Computed values

Within DFT-HSE06, MnFe<sub>3</sub>Co [Imm2, No. 44] is found to have a calculated band gap of 0.00 eV. Zn replacing Al (Zn<sub>Al</sub>) (next to 3 Ir, 2 Ni and 3 Rh) in IrRhNiAl<sub>3</sub> [P3m1, No. 156] (1/18 substitution) was studied in mBEEF (remark: doubtful: it includes the strain energy of another functional's geometry), where its substitution energy E<sub>sub</sub> equals 1.31 eV.